{"compound": "tetragonal InHg₂AgSe₄", "space_group": "I4̄2m, tetragonal", "system": "temperature: 300", "method": "Boltzmann equation in r²SCAN+rVV10", "mean width of the phonons, as a share of their frequency, in r2SCAN with dispersion forces at 300 K [%]": 10.1}